compound & space group & case & functional & electron affinity (EA) [eV] \\
\hline
(11$\bar{2}$0)-oriented ZnCdS$_2$ surface & R3m, No. 160 & 9.8 Å thin film & GGA-PBEsol & 4.12 \\
(010)-oriented AlGa$_2$PAs$_2$ surface & Imm2, No. 44 & 8.0 Å thin film & GGA-PBEsol & 4.14 \\
(110)-oriented HfSr$_2$SiO$_6$ surface & Fm$\bar{3}$m, No. 225 & 8.2 Å thin film & r²SCAN & 3.70 \\
BiSbTe$_3$ & P2/m, No. 10 & 2D sheet, 2-layer slab & PBE+D3(BJ) & 4.34 \\